DFT results

According to r²SCAN+rVV10 with HSE06 band edges, P4/nmm SnO(001) on F-43m NbRuSb(100) has a valence offset (film less substrate) of 0.59 eV and a conduction offset (film less substrate) of -0.16 eV. At the r²SCAN+rVV10 level, F-43m ZnS(110) on Pn-3m Cu2O(110) shows a work of separation of 0.88 J/m², a shortest distance across of 2.02 Å and an interface dipole of 0.25 eV. At the r²SCAN with HSE06 band edges level, ZrCu5/AlGaAs2(001) (remark: this method failed its lab check) shows an electron barrier of 0.71 eV and a hole barrier of 1.03 eV. According to r²SCAN+rVV10, the Ni3B(001)/NaHoS2(0001) interface has a shortest distance across of 2.23 Å and an interface dipole of 3.72 eV. According to r²SCAN+rVV10 with HSE06 band edges, CaNb2O4(011)/monoclinic HfO2(10-1) has a valence offset (film less substrate) of 4.05 eV and a conduction offset (film less substrate) of 0.48 eV. At the r²SCAN+rVV10 level, the SiGe(110)/AlAs(110) interface shows a work of separation of 2.30 J/m², a shortest distance across of 2.40 Å and an interface dipole of 0.42 eV. At the r²SCAN+rVV10 level, the LaRh2(111)/hexagonal La(0001) interface shows a work of separation of 3.08 J/m², a shortest distance across of 2.38 Å and a contact potential of -0.41 eV. According to r2SCAN, a crystalline Sc/a-ZrO2 stack, interfacial oxygen 2 nm⁻² (remark: a learned potential made the glass; this method failed its lab check) has an effective work function of 3.319 eV.